Calculated properties

We ran optB86b-vdW on CuRu (No. 221) and found that its average volume per atom is 12.6 Å^3/atom.
We ran DFT-PBEsol on CuAlF4 (P-43m) (at 4 GPa) and found that its lowest optical phonon frequency at Γ (imaginary shown as negative) is 64.19 1/cm and its birefringence (ne − no) is 0.000.
We ran r2SCAN+rVV10 on C8H9NS (No. 2) (remark: doubtful: it includes the strain energy of another functional's geometry) and found that its formation enthalpy is -0.08 eV per atom.
We ran DFT (r2SCAN) on CuAg8 (No. 12) (remark: doubtful: it includes the strain energy of another functional's geometry) and found that its formation enthalpy is 0.04 eV per atom.